DFT results

When the (010) surface of Ge3SSeTe (Cm) (4.0 Å film) is calculated with LAK, the ionization potential (IP) is 5.15 eV.
We ran PBE+D3(BJ) on a freestanding sheet of ordered Bi₂S₁.₅Te₁.₅ (C2/m, #12) (1L nanosheet) and found that its ionization potential (IP) is 5.44 eV.
We ran revPBE on the ordered Zr₀.₅Ti₀.₅O₂ (100) surface (C2/m, #12) (film thickness 10.1 Å) and found that its ionization potential (IP) is 5.52 eV.
When the (11-20) surface of In2AlSb3 (P3m1) (4.5 Å film) is calculated with HSE06@PBE, the ionization potential (IP) is 5.18 eV.
When Sb substituting for P in a sheet of P (3.12% Sb) is calculated with r²SCAN (remark: doubtful), the ionization potential (IP) is 6.35 eV.
We ran r2SCAN+rVV10 on a sheet of Ge3Bi3SbAs2Se12 (remark: doubtful) and found that its ionization potential (IP) is 4.96 eV.
When the (010) surface of BiSeI (Pnma) (8.4 Å film) is calculated with PBEsol, the ionization potential (IP) is 5.69 eV. Measurements on BiSeI (Pnma) find an ionisation energy of 6.3 eV (approximate; BiOI contamination observed on sample surface).
When the ZnSiN₂ (112̄0) surface (P3m1, #156) (film thickness 7.7 Å) is calculated with HSE06@PBE, the ionization potential (IP) is 6.22 eV.
When the InGaNAs (112̄0) surface (R3m, #160) (film thickness 3.7 Å) is calculated with LDA, the ionization potential (IP) is 5.62 eV.
When the (010) surface of monoclinic ZrO2 (P21/c) (5.2 Å film) is calculated with PBEsol, the ionization potential (IP) is 3.83 eV.
When the (110) surface of cubic SbNa3 (Fm-3m) (5.3 Å film) is calculated with r²SCAN, the ionization potential (IP) is 3.05 eV. When SbNa3 (P63/mmc) is measured, the ionisation energy is 3.1 eV (film, photoelectric threshold energy, photoemission threshold).
We ran HSE06@PBE on a freestanding sheet of BiBr₃ (C2/m, #12) (1L nanosheet) and found that its ionization potential (IP) is 7.72 eV.
When the β-Ge₃N₄ (0001) surface (P6₃/m, #176) (film thickness 4.6 Å) is calculated with PBE0@PBE, the ionization potential (IP) is 7.29 eV.
When the Al₂NP (112̄0) surface (P3m1, #156) (film thickness 3.5 Å) is calculated with HSE06, the ionization potential (IP) is 6.35 eV.
When a freestanding sheet of 4H-CdI₂ (2-layer) is calculated with r2SCAN+rVV10, the ionization potential (IP) is 6.59 eV.
We ran optB88-vdW on a freestanding sheet of ordered Sb₂Se₁.₅S₁.₅ (P2/m, #10) (2-layer) and found that its ionization potential (IP) is 5.76 eV.
We ran PBEsol on the ordered Sb₀.₅PAs₀.₅Ga (100) surface (Imm2, #44) (film thickness 3.9 Å) and found that its ionization potential (IP) is 5.02 eV.
We ran LAK on the orthorhombic perovskite MgGeO₃ (001) surface (film thickness 7.4 Å) and found that its ionization potential (IP) is 7.05 eV.
When the ordered Cd₀.₅Zn₀.₅S₀.₅Se₀.₅ (010) surface (Pmc2₁, #26) (film thickness 14.1 Å) is calculated with PBEsol, the ionization potential (IP) is 5.65 eV.
When the LaYO₃ (010) surface (C2/m, #12) (film thickness 7.6 Å) is calculated with PBEsol, the ionization potential (IP) is 4.20 eV.
When a freestanding sheet of BiSbTe₃ (P2/m, #10) (1L nanosheet) is calculated with r2SCAN+D3(BJ), the ionization potential (IP) is 5.30 eV.
When the SnSi₂Ge₃ (112̄0) surface (P3m1, #156) (6.1 Å layer with hydrogen surface passivation) is calculated with PBEsol, the ionization potential (IP) is 4.68 eV.
We ran PBE on a sheet of Bi2Sb2SeS3Te2 and found that its ionization potential (IP) is 5.84 eV.
When the ordered Mg₀.₅Cd₀.₅S₀.₅Se₀.₅ (112̄0) surface (P3m1, #156) (film thickness 8.4 Å) is calculated with SCAN, the ionization potential (IP) is 6.34 eV.